Calculated properties

Crystal	Space group	Method	Mean atomic volume [Å³/atom]
ordered Hg0.5Cd0.5In3Ge3SbO14	No. 166	r2SCAN	11.0
GdCu2O4	C2/c	r2SCAN+U	11.2
Y7ThB16	No. 191	LDA	11.7
MgBeSi2P4	No. 7	HSE06	18.7
La4Y2O9	No. 14	r2SCAN	16.0
Lu2Hf3	No. 67	r2SCAN	25.5
Ca2Zr3Ta4C8	No. 164	r2SCAN	13.5
ordered ZnZr0.5Ti0.5N2	No. 156	HSEsol	11.2
Mo2GaN	P-6m2	r2SCAN	12.6
Ba5Ni2Bi	No. 140	r2SCAN	37.7
AgAu2NbTe4	No. 111	r2SCAN+rVV10	30.5
LuYAl2O6	P21/m	r2SCAN	10.1